Simulation summary

## polar o-HfO$_2$ co-doped on the cation sublattice with Mg (3.12%) and Nb (6.25%), stress-free, one quasi-random Hf29Nb2MgO64 cell, single domain, axis 1 the long one and 3 along the polarization as counted from fluorite
r2SCAN+rVV10 results
remark: not checked against measurements
e$_{33}$: -1.42 C m⁻²
e$_{31}$: -1.78 C m⁻²
e$_{32}$: -1.52 C m⁻²
e$_{15}$: -0.27 C m⁻²
e$_{24}$: 0.66 C m⁻²

## cation-deficient wurtzite ZnO with 2.08% of cation sites vacant to compensate Zr on 2.08% of cation sites, stress-free, one quasi-random Zn46ZrO48 cell, single domain
r2SCAN+rVV10 results
remark: not checked against measurements
e$_{33}$: 1.45 C m⁻²
e$_{31}$: -0.62 C m⁻²
e$_{15}$: -0.49 C m⁻²
effective thin-film piezoelectric coefficient e$_{31}$,f: -1.42 C m⁻²

## polar orthorhombic (Pca21) Hf0.25Zr0.75O2 with Ba on 3.12% of the cation sites and compensating vacancies on 1.56% of the O sites, stress-free, one quasi-random Zr24Hf7BaO63 cell, single domain, axis 1 the long one and 3 along the polarization as counted from fluorite
DFT-LDA results
remark: not checked against measurements
e$_{33}$: -1.75 C m⁻²
e$_{31}$: -1.20 C m⁻²
e$_{32}$: -1.81 C m⁻²
e$_{15}$: -0.17 C m⁻²
e$_{24}$: 0.68 C m⁻²

## wurtzite GaN alloyed with Zn and Zr at 8.33% and 8.33% of the cation sites, respectively, (0001) film at +2% biaxial strain, one quasi-random Ga40Zn4Zr4N48 cell, single domain
r2SCAN+rVV10 results
remark: not checked against measurements
e$_{33}$: 1.50 C m⁻²
e$_{31}$: -0.31 C m⁻²
e$_{15}$: -0.19 C m⁻²
effective thin-film piezoelectric coefficient e$_{31}$,f: -0.81 C m⁻²